First-principles data

Calculations on BeCaO2 (I-42d) with DD-PBE0 yield a computed minimum direct band gap of 7.623 eV and a 50th-percentile optical transition energy of 12.68 eV.

With LDA (VWN), we obtain for fcc Ar (Fm-3m) a computed minimum direct band gap of 8.116 eV. As measured, it has a band gap of 14.2 eV (fcc).

Calculations on MgCu2TiSe4 (I-4) with HSEsol yield a computed minimum direct band gap of 2.247 eV.

With r2SCAN, we obtain for NS2 (P-1) (at p = 4.5 GPa) a computed minimum direct band gap of 1.321 eV.

With HSE06, we obtain for GaSbO4 (Pnc2) a computed minimum direct band gap of 3.147 eV.

Calculations on LiLuS2 (R-3m) (under biaxial strain of -4.5% in the (0001) plane) with PBEsol yield a computed minimum direct band gap of 2.524 eV.

Calculations on Mo3S5Se (R3) (keeping the Sn3S5Se lattice) with GW (G0W0@r2SCAN) yield a computed minimum direct band gap of 1.165 eV.

Calculations on Na2MgCdF6 (R3) with GW (G0W0@PBEsol) yield a computed minimum direct band gap of 8.069 eV.

Calculations on CB4Cl6O (R3m) (at p = 1.5 GPa) with DD-r2SCANH yield a computed minimum direct band gap of 7.168 eV.

With HSE06, we obtain for Ga2CS (P-4m2) a computed minimum direct band gap of 2.575 eV and a hole effective mass (harmonic mean over directions) of 0.336 m0.

Calculations on C3Se8 (P-1) (at p = 0.5 GPa) with HSE06+D3(BJ) yield a computed minimum direct band gap of 2.020 eV.

With HSE06@PBE, we obtain for ordered Mg0.125Zn0.875O (Cm) (under biaxial strain of -0.8% in the (100) plane) a computed minimum direct band gap of 2.852 eV.

Calculations on AuAgCl6 (P312) (+2.25% biaxial strain in the (0001) plane) with HSE06 yield a computed minimum direct band gap of 1.418 eV, an energy relative to the unstrained structure of 2.083 meV per atom and an avg. in-plane stress (+ = tension) of 0.667 GPa.

Calculations on AlB5N6 (P3m1) (at p = 9 GPa) with PBEsol yield a computed minimum direct band gap of 4.369 eV.

With GW (G0W0@r2SCAN), we obtain for Ag4Zn2SnSiO8 (P1) ((100) biaxial strain, ε∥ = -2.4%, ε⊥ = 0) a computed minimum direct band gap of 1.485 eV.

Calculations on NaLiSc2S4 (P3m1) (under biaxial strain of -3% in the (0001) plane) with HSE06 yield a computed minimum direct band gap of 3.375 eV, a hole effective mass (harmonic mean over directions) of 0.484 m0, an energy relative to the unstrained structure of 17.77 meV per atom and an avg. in-plane stress (+ = tension) of -5.061 GPa.

With HSE06+D3, we obtain for 3R-WS2 (R3m) (uniaxial [1-100] strain of +1%) a computed minimum direct band gap of 2.349 eV, an energy relative to the unstrained structure of 1.019 meV per atom and a uniaxial tensile stress (negative in compression) of 2.410 GPa. Experiment gives unstrained WS2 (3R, R3m) a smallest direct gap of 2.06 eV (77 K, A exciton transition energy, exciton binding not added).

With HSE06, we obtain for NaBaLaBr6 (P3) (under biaxial strain of -0.5% in the (0001) plane) a computed minimum direct band gap of 5.212 eV, an energy relative to the unstrained structure of 0.188 meV per atom and an avg. in-plane stress (+ = tension) of -0.185 GPa.

With HSE06, we obtain for La4PtO8 (Cmmm) (on the lattice of La4NiO8) a computed minimum direct band gap of 3.458 eV and a hole effective mass (harmonic mean over directions) of 6.069 m0.

Calculations on CsPo (Pbam) with DD-r2SCANH yield a computed minimum direct band gap of 1.748 eV.

Calculations on Cd3Hg2Se4Te (R3m) with HSE06 yield a computed minimum direct band gap of 0.290 eV.

With GW (G0W0@PBEsol), we obtain for ordered MgS0.125Se0.875 (P3m1) a computed minimum direct band gap of 4.057 eV.

With HSE06, we obtain for CdGa4Se7 (C2/c) a computed minimum direct band gap of 1.006 eV.

With HSE06+D3, we obtain for C6N4 (P2_1/c) (at p = 8 GPa) a computed minimum direct band gap of 2.457 eV.

Calculations on GaAlSe3 (Cmc21) (+1.2% biaxial strain in the (010) plane) with r2SCAN+D4 yield a computed minimum direct band gap of 2.178 eV.

With r2SCAN0, we obtain for CTe2 (P42/mnm) a computed minimum direct band gap of 3.118 eV.

Calculations on MgZn2InGaO6 (Pm) with PBE0@PBE yield a computed minimum direct band gap of 3.463 eV.

Calculations on ScTaS4 (P2/m) (under biaxial strain of +1.6% in the (100) plane) with rVV10 (remark: doubtful: the gap is so narrow that the bands may be crossed or inverted) yield a computed minimum direct band gap of 0.151 eV.

Calculations on MgTlAlTe4 (I-4) (on the lattice of MgInAlTe4) with mTASK yield a computed minimum direct band gap of 1.480 eV.

With MS-B86bl, we obtain for Sc6MoO12 (R-3) a computed minimum direct band gap of 2.929 eV.

Calculations on TiPd2O6 (P-31m) with vdW-DF yield a computed minimum direct band gap of 0.658 eV.

With WC, we obtain for HfTiGe2O8 (I-4) (under biaxial strain of -1.6% in the (001) plane) a computed minimum direct band gap of 2.778 eV.